Calculated properties

formula; symmetry; method; result
ZnSrRbCl5; #15; r2SCAN + spin-orbit coupling; "spin splitting of the valence band 0.00 meV; linear-in-k valence-band spin-splitting parameter 0.00 eV Å; conduction band spin-splitting energy 0.00 meV; linear spin-splitting coefficient of the conduction band 0.00 eV Å"
CrMgNaF6; #163; DFT-HSE06; computed minimum direct band gap 6.05 eV